Calculations on Y₃ScZn₂ in P4/mmm with r2SCAN yield a color coordinate L* of 75, a CIELAB red-green coordinate a* of -2, a CIE b* of 0.00 and a C* of 2.
Calculations on Na₂HBO₂ in Cmcm with r2SCAN yield a ΔH_f of -1.69 eV/atom.
Calculations on La₅Ni₂Ge in I4/mcm with r2SCAN yield an elastic tensor component C11 of 72.7 GPa, an elastic tensor component C12 of 47.9 GPa, an elastic tensor component C13 of 37.8 GPa, an elastic tensor component C33 of 74.1 GPa, an elastic tensor component C44 of 8.7 GPa and an elastic tensor component C66 of 17.7 GPa.
Calculations on La₁₁Ni₄Al₉ in Cmmm with r2SCAN yield a free-carrier plasma frequency of 2.39 eV, an RMS Fermi velocity of 3.01 ×10⁵ m/s, a ρ_0λ product of 28.4 ×10⁻¹⁶ Ω m², a lowest plasma frequency ω_p of 1.60 eV, a maximum Drude plasma frequency of 3.46 eV and a ρλ product along the best axis of 14.4 ×10⁻¹⁶ Ω m².
With HSE06, we obtain for Li3MnAsO6 in C2 a calculated smallest direct gap of 4.45 eV.
Calculations on Pd₅Ag₄Zn in P4/mmm with r2SCAN yield an ε′(633 nm) of -5.8 and an imaginary part of the dielectric constant at a wavelength of 633 nm of 15.
With r2SCAN, we obtain for Y₃Ir₃Si₂ in Pnma a free-carrier plasma frequency of 1.71 eV, an RMS Fermi velocity of 2.18 ×10⁵ m/s, a ρ_0λ product of 39.4 ×10⁻¹⁶ Ω m², a lowest plasma frequency ω_p of 1.32 eV, a maximum Drude plasma frequency of 2.11 eV and a ρλ product along the best axis of 28.3 ×10⁻¹⁶ Ω m².
Calculations on SrPb₂PtO₆ in P2₁/c with r2SCAN yield an avg. Bader charge (Sr) of 1.63 e, an avg. Bader charge (Pb) of 1.55 e, an avg. Bader charge (Pt) of 1.74 e and an avg. Bader charge (O) of -1.08 e.